{"compound": "clean (0001) face of Al2O3 in the alpha phase", "system": "surface Al atom (bonded to 3 O, and to N of the adsorbate; 0.4 Å above the adsorbate-free surface's top heavy atom) beside intact adsorbed SiH2(NMe2)2, coverage 0.73 per nm²", "method": "HSE06 ΔSCF on r²SCAN+rVV10 geometries", "remark": "its lab check passed, but had no case like this; partly dissociated, with a bond stretched by over 18%; its calibration, in a metal, may not carry over; a bond of the surface opens", "Al 2p3/2 core-level binding energy (CLBE, from the surface's pre-adsorption vacuum level, aligned to one measured peak) [eV]": 78.31}